Calculated properties

amorphous InGaZnO4 with a low mass density of 5.53 g cm⁻³, Zn atom (bonded to 4 O and 1 H; to 4 O without the defect; 1.71 Å from the defect) at interstitial H (charge -1; as H on metal; nearest metals Zn at 1.6 Å, Zn at 1.7 Å, Zn at 2.9 Å, Zn at 3.1 Å and In at 3.3 Å) by LAK on r2SCAN geometries (remark: such values missed their lab check; a learned potential made the glass; usually not the lowest form at this charge) → QCC C_Q for Zn-67 -12.7 MHz
amorphous oxide of Ga and Zn in the atomic ratio 1:5, Zn atom (bonded to 4 O at 1.91 to 2.05 Å) (the lower in coupling of 2 such), defect-free, quenched sample 2 by HSE06 on r2SCAN geometries (remark: such values missed their lab check; a learned potential made the glass) → QCC C_Q for Zn-67 -19.3 MHz